DFT results

| compound | symmetry | functional | compression modulus [GPa] |
|---|---|---|---|
| Y2Ag7O2IBr7Cl | I4mm | r²SCAN | 41 |
| KAl2GeAs | Pnma | r2SCAN+rVV10 | 53 |